| Formula | Space group | System | Theory | Remark | Result |
|---|---|---|---|---|---|
| CdIn₂GeAs₄ | I4̄2m | p-type carriers | r2SCAN+SOC | The undoped crystal's own electrons and holes change the coefficient by 10 μV/K or more up to 10¹⁸ per cm³ at 300 K, up to 10¹⁹ at 600 K and up to 10¹⁹ at 900 K, and the second set's often at heavier doping and lower temperature too. Those values, of which some even have their sign reversed, hang on the gap, and on giving electrons and holes the same relaxation time. r2SCAN usually makes a gap too narrow. HSE06 gives these bands a gap of 0.44 eV | thermoelectric power at 600 K and a carrier density of 1e+18 cm⁻³ -47 μV/K; thermoelectric power at 600 K and a carrier density of 1e+19 cm⁻³ 271 μV/K; thermoelectric power at 600 K and a carrier density of 1e+20 cm⁻³ 187 μV/K; thermoelectric power at 600 K and a carrier density of 1e+21 cm⁻³ 78 μV/K |
| AuInS | P2₁/c | - | HSE06+SOC | - | S (undoped, τ ∝ 1/DOS, 900 K) -271 μV/K |